First-principles data

Task: estimate the PBEsol result for the (11-20) surface plane of Y3PS2 in P-3m1, trigonal (3.9-Å-thick slab).
Answer: work function Φ 2.82 eV

Q: What does PBEsol give for a (100) slab of LaRhPdSbAs (film thickness ~9 Å, plane indexed on the ordered lattice)?
A: The work function Φ is 4.15 eV.